First-principles data

Compound	Symmetry	Functional	Reflectance at 450 nm [%]	Reflectance at 550 nm [%]	Reflectance at 633 nm [%]	Reflectance at 650 nm [%]
AlY₂Zr	#44	DFT-r2SCAN	58	54	53	53
ScV6Ge6	P6/mmm	DFT-r2SCAN	44	46	50	51
Ge₃LaSc	#194	DFT-r2SCAN	48	47	51	52
Hf₂PdZn	#123	DFT-r2SCAN	47	57	58	57
HfRh₄Sc₂Y	#166	DFT-r2SCAN	33	40	51	51
AgAu₂CuMg₂Sc₂	#115	DFT-r2SCAN	39	48	59	63
Mo₃RuV₃	#11	DFT-r2SCAN	59	61	63	63
As₂BaPt	#10	r2SCAN+rVV10	39	41	46	47